Simulation summary

Q: What does r2SCAN+D3(BJ) give for neutral interstitial S in ordered Hf0.75Ti0.25S0.5Se1.5 (#156) (48-atom cell)?
A: The largest shift of a host atom is 0.324 Å.

Task: estimate the DFT (r2SCAN) result for a neutral F vacancy (next to 1 Ga) in Ag2CrGaF8 (Cmmm) (24-atom cell).
Answer: largest shift of a host atom 0.282 Å

Q: What does DFT (r2SCAN) give for neutral C at an interstitial site in SnPt6Co (#123) (32-atom cell)?
A: The largest shift of a host atom is 0.286 Å.

Task: estimate the DFT (r2SCAN) result for neutral O at an interstitial site in NiMgCaGe2 (#119) (25-atom cell).
Answer: largest shift of a host atom 0.415 Å

Task: estimate the DFT (r2SCAN) result for neutral interstitial O in VY2AsO8 (#119) (36-atom cell).
Answer: largest shift of a host atom 0.661 Å

Q: What does DFT (r2SCAN) give for neutral interstitial Pt in PtMg2SrGe (#107) (25-atom cell)?
A: The largest shift of a host atom is 0.525 Å.

Task: estimate the DFT (r2SCAN) result for a neutral Sn-site vacancy (site 4 of 4) in Sn4GeSi7 (#8) (36-atom cell).
Answer: largest shift of a host atom 2.553 Å

Q: What does DFT (PBEsol) give for neutral B at an interstitial site in Ag2Au9Sr3 (#12) (28-atom cell)?
A: The largest shift of a host atom is 0.449 Å.

Q: What does DFT (r2SCAN) give for a neutral Y interstitial in MgY2S3 (P-3m1) (24-atom cell)?
A: The largest shift of a host atom is 2.075 Å.

Q: What does DFT (r2SCAN) give for a neutral Zr interstitial in Zr2Cu2GeSiP2 (P-4m2) (32-atom cell)?
A: The largest shift of a host atom is 0.415 Å.

Q: What does hybrid DFT (HSE06) give for a neutral C vacancy in YC3O6H3 (R3m) (26-atom cell)?
A: The largest shift of a host atom is 0.752 Å.

Q: What does DFT (r2SCAN) give for neutral interstitial H in BeH2 (#122) (48-atom cell)?
A: The largest shift of a host atom is 0.516 Å.

Task: estimate the DFT (r2SCAN) result for neutral H at an interstitial site in Ru5Si3 (#193) (32-atom cell).
Answer: largest shift of a host atom 0.023 Å

Q: What does DFT (r2SCAN) give for a neutral B interstitial in LaRhGa5 (P4/mmm) (28-atom cell)?
A: The largest shift of a host atom is 0.885 Å.

Task: estimate the DFT (r2SCAN) result for neutral interstitial Ge in ordered Sn0.375Ge0.5625Si0.0625 (#8) (32-atom cell).
Answer: largest shift of a host atom 0.176 Å

Q: What does DFT (r2SCAN) give for a neutral O interstitial in YbAgO2 (R-3m) (28-atom cell)?
A: The largest shift of a host atom is 0.296 Å.